Simulation summary

At the DFT-HSE06 level, Y4Sb3Bi [Cmmm] shows a density of states within about 0.2 eV of the Fermi energy of 0.084 states/eV per atom.
According to DFT-r2SCAN, NpRh2Ge2 [I4/mmm, tetragonal] has a density of states within about 0.2 eV of the Fermi energy of 0.501 states/eV per atom, a spin polarization ratio near the Fermi energy of 17.88 % and a largest single-site spin moment (m_max) of 3.958 μ_B.
According to OFR2, Ta2Cu3 [I4/mmm, tetragonal] has a density of states within about 0.2 eV of the Fermi energy of 0.800 states/eV per atom.
At the DFT-r2SCAN level, La5CoSn [P4/mmm, tetragonal] (-1.2% biaxial strain in the (001) plane) shows a density of states within about 0.2 eV of the Fermi energy of 1.140 states/eV per atom, a strain energy of 2.356 meV/atom and a mean in-plane stress (negative in compression) of -0.896 GPa.
At the DFT-r2SCAN level, VMo8 [I4/mmm] (+2.4% biaxial strain in the (001) plane) shows a density of states within about 0.2 eV of the Fermi energy of 0.538 states/eV per atom and a mean in-plane stress (negative in compression) of 11.58 GPa.
At the HSEsol level, Sc4CAs2 [I4/mmm, tetragonal] shows a density of states within about 0.2 eV of the Fermi energy of 0.638 states/eV per atom.
At the DFT-PBEsol level, TiAu2Al [P4/mmm, tetragonal] shows a density of states within about 0.2 eV of the Fermi energy of 0.625 states/eV per atom, an average Fermi velocity of 4.887 10⁵ m/s, a spin polarization ratio near the Fermi energy of 0.58 % and a largest single-site spin moment (m_max) of 0.753 μ_B.
At the DFT-HSE06 level, RuPt2Ni2Ga5 [P4mm, tetragonal] (at 6 GPa) shows a density of states within about 0.2 eV of the Fermi energy of 0.241 states/eV per atom.